Computed values

Compound & Space group & Case & Method & Remark & Conduction-band effective mass [m0] & lab value \\
\hline
SnSi2Ge3 & I-4m2 & - & PBE & doubtful: the gap is so narrow that the bands may be inverted & 0.13 & - \\
GeBi$_3$SbS$_7$ & P3m1, No. 156 & - & LDA & - & 0.23 & - \\
CsGeI$_2$Br & Pmmm, No. 47 & - & GLLB-SC & - & 0.25 & - \\
PbBiFeTiO$_6$ & Imm2, No. 44 & -0.5% isotropic strain within the (100) plane & r2SCAN & - & 1.59 & - \\
HfSnS$_4$ & P$\bar{3}$m1, No. 164 & - & GLLB-SC & - & 0.48 & - \\
K$_2$Sn$_2$Se$_5$ & C2/c, No. 15 & - & mBJ & - & 0.63 & - \\
YLuO$_3$ & P$\bar{3}$m1, No. 164 & - & r2SCAN & - & 0.84 & - \\
SiO2 & Pccn & - & r2SCAN & - & 0.52 & SiO2 (amorphous): electron mass 0.5 m_e (film, tunnelling effective mass, thermally grown thin oxide, Fowler-Nordheim tunnelling) \\
Ge$_4$SSe$_2$Te & Pm, No. 6 & -2.25% uniaxial deformation along [010] & GLLB-SC & - & 0.28 & - \\
CdHgZnS3 & P3m1 & - & PBE & - & 0.08 & - \\
BaHfO2S & P4mm & - & PBE & - & 0.57 & - \\
ordered ZnS$_{0.8}$Te$_{0.2}$ & I$\bar{4}$m2, No. 119 & +1.5% equibiaxial strain in (001), other strain components zero & PBEsol & - & 0.14 & - \\
CuBiCl$_4$ & C2/m, No. 12 & - & optB88-vdW & - & 0.69 & - \\
GaB$_2$N$_2$P & Cm, No. 8 & - & rVV10 & doubtful & 0.46 & - \\
Mo2S3Te & - & sheet, +3% biaxial strain in its plane & GLLB-SC & - & 0.40 & - \\
Ti$_3$SiC$_4$ & P$\bar{4}$3m, No. 215 & in the Sn$_3$SiC$_4$ lattice & PBEsol & - & 0.59 & - \\